DFT results

r2SCAN+rVV10 gives a C atom (bonded to 3 H and O; one of 4 alike) of intact adsorbed Hf(OMe)4 on dehydrated amorphous SiO₂ with strained, exposed Si sites and 1.4 free OH/nm² (adsorbed at a surface density of 0.69 × 10¹⁴ per cm²) (remark: one small patch, and a learned potential made the glass; the surface is metastable, as it has a lower form; at best metastable, as a reacted form is lower) a bond length C-H of 1.09 Å, a bond length C-O of 1.41 Å and a height above the adsorbate-free surface's top heavy atom of 2.9 Å. r2SCAN+rVV10 predicts that a C atom (bonded to 3 H and N; one of 2 alike) of intact adsorbed HNMe2 on bare (100)-oriented silicon surface with asymmetric dimers in a primitive (2×2) pattern (adsorbed at a surface density of 0.85 × 10¹⁴ per cm²) has a bond length C-H of 1.09 Å, a bond length C-N of 1.49 Å and a height above the adsorbate-free surface's top heavy atom of 2.4 Å.